Simulation summary

Ru₃W in P6̄m2 was studied in r2SCAN, where its absorption of a small sphere in water (400 to 700 nm) equals 6.5 μm²/μm³ and its absorption of a small sphere in water (700 to 1350 nm) equals 2.8 μm²/μm³.
Within r2SCAN, Cu₅Sc in P6/mmm is found to have an absorption of a small sphere in water (400 to 700 nm) of 21 μm²/μm³ and an absorption of a small sphere in water (700 to 1350 nm) of 4.2 μm²/μm³.
GaGe₄Pd₃Sr₂ in P4̄m2 was studied in r2SCAN, where its absorption of a small sphere in water (400 to 700 nm) equals 26 μm²/μm³ and its absorption of a small sphere in water (700 to 1350 nm) equals 6.0 μm²/μm³.
Within r2SCAN, La2NiPtP2 in P-6m2 is found to have an absorption of a small sphere in water (400 to 700 nm) of 15 μm²/μm³ and an absorption of a small sphere in water (700 to 1350 nm) of 6.4 μm²/μm³.